- skutterudite Ru₄BaSb₁₂, Fe at the Ru position (Fe(Ru)), 1/8 substitution: DFT-r2SCAN N(E) within ~0.4 eV of E_F 0.453 states/eV per atom, spin polarization near E_F -5.78 %, net spin magnetization integrated over the cell 2.169 Bohr magnetons, maximum site-projected spin moment 2.492 Bohr magnetons
- ThIrSi3 in I4mm, neutral Ar interstitial, under -2% of biaxial strain in the (001) plane (on the ordered crystal's own axes), 25-atom cell: DFT-r2SCAN N(E) within ~0.4 eV of E_F 0.372 states/eV per atom
- In₃Y₅ in C2/c, Hf at the Y position (Hf(Y)) (6-fold site), 1/20 substitution: WC (remark: doubtful: the average over energy may be far from the value at the Fermi level itself, and can even change the other way) N(E) within ~0.4 eV of E_F 1.030 states/eV per atom
- Ga4Al4N7As in Cm, neutral Ga vacancy (site 1 of 4), 32-atom cell: HISS (remark: doubtful: a missing or small moment may come from starting with too little spin, or none) N(E) within ~0.4 eV of E_F 0.131 states/eV per atom
- Ge₄Bi₃InTe₁₀ in Pm, neutral missing Te atom (V(Te)) (site 5 of 10), 36-atom supercell: r²SCAN+rVV10 N(E) within ~0.4 eV of E_F 0.227 states/eV per atom
- Zn₂Rh₃MgO₈ in R3̄m: SG4 N(E) within ~0.4 eV of E_F 0.495 states/eV per atom
- LiLaCd₄ in Pmma: DFT-PBEsol N(E) within ~0.4 eV of E_F 0.540 states/eV per atom
- MoW₄ in I4/m, vanadium at the Mo position, 1/5 substitution: DFT-PBEsol N(E) within ~0.4 eV of E_F 0.506 states/eV per atom
- Mn3Fe3Co2Ni4 in P4mm, Pt substituting for Ni (site 1 of 4), 12.5% Pt: DFT-PBEsol N(E) within ~0.4 eV of E_F 1.197 states/eV per atom, spin polarization near E_F 13.86 %, net spin magnetization integrated over the cell 24.04 Bohr magnetons, maximum site-projected spin moment 2.523 Bohr magnetons
- Hf5Ti2C7 in P-1, Ta substituting for Hf (site 3 of 3), 1 in 10: BLYP N(E) within ~0.4 eV of E_F 0.165 states/eV per atom
- AlAu₂Ti₅ in I4/mmm: MGGAC N(E) within ~0.4 eV of E_F 0.946 states/eV per atom
- AlCoSi in F4̄3m, Ir at the Co position (Ir(Co)), 1/8 substitution: DFT-r2SCAN N(E) within ~0.4 eV of E_F 0.602 states/eV per atom
- RhAg7 in Fm-3m, Zn substituting for Ag (next to 12 Ag), 3.57% Zn: DFT-PBEsol N(E) within ~0.4 eV of E_F 0.435 states/eV per atom
- Ag₃Pd₁₂V in P4/mmm: DFT (LDA) N(E) within ~0.4 eV of E_F 1.031 states/eV per atom
- Zr₄C₂SbS in P6̄m2: DFT-r2SCAN N(E) within ~0.4 eV of E_F 0.367 states/eV per atom
- alpha-MoB2 in P6/mmm, Gd substituting for Mo, 1 in 8: DFT-HSE06 N(E) within ~0.4 eV of E_F 0.348 states/eV per atom, spin polarization near E_F -0.56 %, net spin magnetization integrated over the cell 6.639 Bohr magnetons, maximum site-projected spin moment 6.946 Bohr magnetons